1. transition state of the gas-phase ligand exchange MoHCp(CO)3 + AlCl3 → MoCpCl(CO)3 + AlHCl2, singlet path: ωB97X-D3(BJ) Al-H distance (forming bond) 1.61 Å, Al-H Mayer bond order (forming bond) 0.67
2. the gas-phase ligand exchange IrH3F3 + AlH3 → IrH4F2 + AlH2F: ωB97X-D3(BJ) Al-H distance (reacting bond in the second reactant) 1.59 Å, Al-H Mayer bond order (reacting bond in the second reactant) 0.95, Hirshfeld charge on the Al in the second reactant 0.49 e